TiSn3O8 in Immm, #71; HSE06; average distance from Ti to its 6 nearest neighbors 1.975 Å
Co2Zr2TiGe4 in Cm; r2SCAN; average distance from Ti to its 6 nearest neighbors 2.732 Å; average distance from Zr to its 6 nearest neighbors 2.802 Å